Simulation summary

| Formula | Space group | Case | Theory | Result |
|---|---|---|---|---|
| wurtzite AlAs | P63mc | (10-10) surface, 10.4 Å film | DFT-PBEsol | surface formation energy 0.71 J/m2 |
| InSc2N3 | - | (10-10) film, about 11 Å thick ({211} on the underlying cubic axes), with Sb for the outermost N | DFT-PBE | work function 3.84 eV |